DFT results

Compound  System  Method  Remark  Result
amorphous gallium-zinc oxide (1:1 Ga:Zn)  O atom (bonded to 2 Ga and 1 Zn; 3.98 Å from the defect) at an O vacancy holding one H (charge +1; as H on metal; the missing O was bonded to 2 Ga and 1 Zn; nearest metals Ga at 1.8 Å, Zn at 2.0 Å, Ga at 3.1 Å, Ga at 3.5 Å and Zn at 3.6 Å)  r2SCAN  such values missed their lab check; a learned potential made the glass  ¹⁷O QCC (C_Q) 4.83 MHz; EFG asymmetry parameter η 0.50
amorphous gallium-zinc oxide (1:2 Ga:Zn)  O atom (bonded to 2 Ga and 2 Zn; 2.86 Å from the defect) at an O vacancy holding two H (charge 0; as two H on metals; the missing O was bonded to 2 Ga and 1 Zn; nearest metals Zn at 1.7 Å, Ga at 2.3 Å, Ga at 2.3 Å, Zn at 3.4 Å and Ga at 3.4 Å)  r2SCAN  such values missed their lab check; a learned potential made the glass  ¹⁷O QCC (C_Q) -2.02 MHz; EFG asymmetry parameter η 0.73
amorphous oxide with a metal composition of In:Ga:Zn = 3:2:1  O atom (bonded to 1 In, 1 Ga and 1 Zn at 1.86 to 2.04 Å), pristine, quenched model 5  r2SCAN with semicore states  such values missed their lab check; a learned potential made the glass  ¹⁷O QCC (C_Q) 3.93 MHz
amorphous In-Ga oxide (In:Ga = 1:1)  O atom (bonded to 1 In and 2 Ga; 1.81 Å from the defect) at an O vacancy (charge 0; the missing O was bonded to 1 In and 2 Ga; nearest metals Ga at 1.4 Å, In at 1.9 Å, Ga at 2.2 Å, In at 3.6 Å and Ga at 3.7 Å)  HSE06 on r2SCAN geometries  such values missed their lab check; a learned potential made the glass  ¹⁷O QCC (C_Q) 5.16 MHz
amorphous oxide with a metal composition of In:Ga:Zn = 5:1:3  O atom (bonded to 2 In and 1 Zn at 1.91 to 2.02 Å), pristine, quenched model 5  r2SCAN with semicore states  such values missed their lab check; a learned potential made the glass  ¹⁷O QCC (C_Q) 5.70 MHz
amorphous indium-gallium oxide (3:1 In:Ga)  O atom (bonded to 3 In; 3.33 Å from the defect) at an O vacancy holding one H (charge +1; as H on metal; the missing O was bonded to 3 In and 1 Ga; nearest metals Ga at 2.0 Å, In at 2.1 Å, In at 2.2 Å, In at 2.4 Å and In at 3.6 Å)  HSE06 on r2SCAN geometries  such values missed their lab check; a learned potential made the glass  ¹⁷O QCC (C_Q) 5.92 MHz
amorphous indium-zinc oxide (1:5 In:Zn)  O atom (bonded to 4 Zn at 1.93 to 2.07 Å), pristine, quenched model 5  r2SCAN with semicore states  such values missed their lab check; a learned potential made the glass  ¹⁷O QCC (C_Q) 2.60 MHz
amorphous indium-zinc oxide (2:1 In:Zn)  O atom (bonded to 3 In at 2.05 to 2.16 Å), pristine, quenched model 8  LAK on r2SCAN geometries  such values missed their lab check; a learned potential made the glass  ¹⁷O QCC (C_Q) 5.49 MHz
amorphous indium-zinc oxide (1:2 In:Zn)  O atom (bonded to 2 In and 2 Zn; 2.78 Å from the defect) at an O vacancy holding one H (charge -1; as H on metal; the missing O was bonded to 2 In and 2 Zn; nearest metals In at 1.9 Å, Zn at 2.1 Å, Zn at 2.1 Å, In at 2.2 Å and Zn at 3.5 Å)  r2SCAN  such values missed their lab check; a learned potential made the glass; it may ionize in a larger cell; metals trap two of the electrons, and in HSE06 such forms are almost never as stable as charge +1  ¹⁷O QCC (C_Q) 4.03 MHz; EFG asymmetry parameter η 0.58
amorphous oxide with a metal composition of In:Ga:Zn = 1:1:2  O atom (bonded to 2 Ga and 1 Zn; 2.91 Å from the defect) at interstitial H (charge -1; as a hydroxyl; nearest metals Zn at 2.4 Å, Zn at 2.5 Å, Zn at 2.5 Å, Ga at 2.5 Å and Zn at 2.9 Å)  LAK on r2SCAN geometries  such values missed their lab check; a learned potential made the glass; it may ionize in a larger cell; metals trap two of the electrons, and in HSE06 such forms are almost never as stable as charge +1  ¹⁷O QCC (C_Q) 5.01 MHz
amorphous gallium-zinc oxide (2:1 Ga:Zn)  O atom (bonded to 3 Ga; 3.49 Å from the defect) at an O vacancy (charge +2; the missing O was bonded to 2 Ga and 2 Zn; nearest metals Ga at 2.1 Å, Zn at 2.2 Å, Ga at 2.4 Å, Ga at 3.5 Å and Zn at 3.5 Å)  HSE06 on r2SCAN geometries  such values missed their lab check; a learned potential made the glass; includes a lasting rearrangement of the glass  ¹⁷O QCC (C_Q) 4.97 MHz
amorphous gallium-zinc oxide (5:1 Ga:Zn)  O atom (bonded to 2 Ga and 1 Zn at 1.84 to 2.16 Å), pristine, quenched model 7  r2SCAN with semicore states  such values missed their lab check; a learned potential made the glass  ¹⁷O QCC (C_Q) 5.74 MHz